1. orthorhombic CoPd in Cmcm, (0 0 1) slab, outermost layer CoPd, subsurface CoPd: r2SCAN meta-GGA surface relaxation Δz of the outer Co atoms (relative to the slab center, outward positive) -0.01 Å, surface relaxation Δz of the outer Pd atoms (relative to the slab center, outward positive) -0.06 Å
2. cubic CuTi₂S₄, (1 1 1) slab, outermost layer a half-occupied layer of Ti, subsurface Cu: r2SCAN meta-GGA on-site magnetic moment μ of the outermost Ti atoms 0.80 Bohr magnetons
3. Cu3Au-type Ni₃Sn, (1 1 0) slab, outermost layer a half-occupied layer of NiSn, subsurface 2 Ni: r2SCAN meta-GGA surface energy per unit area 1.9 J/m^2
4. Sr2TeF2 in I4/mmm, F on Te's site: r²SCAN with HSE06 band edges E(0/+1) - E_VBM 2.22 eV, donor ionization energy (0/+1) 0.90 eV, acceptor ionization energy (-1/0) 2.96 eV, E_CBM - E(-1/0) 0.17 eV
5. cubic Sc₄Ir₇Ge₆ in Im3̄m, (1 0 0) slab, outermost layer Ge, subsurface Ir₅Ge₄: r2SCAN meta-GGA vacuum work function 4.9 eV
6. monoclinic La(SO₄)Cl in P2₁/c, (1 0 0) slab, outermost layer O, subsurface SO: r2SCAN meta-GGA surface energy per unit area 0.4 J/m^2
7. triclinic Y₆OsI₁₀ in P1̄, (1 1 3̄) slab, outermost layer 4 I (out of Y₄OsI₁₀), subsurface Y, Y₄OsI₆ (out of Y₄OsI₁₀) and Y, from the bulk band edges: r²SCAN+rVV10 electron affinity (EA) 4.0 eV
8. half-Heusler ScNiBi, (1 1 1) slab, outermost layer Bi, subsurface Ni, from the bulk band edges: r2SCAN meta-GGA VBM depth below vacuum 4.6 eV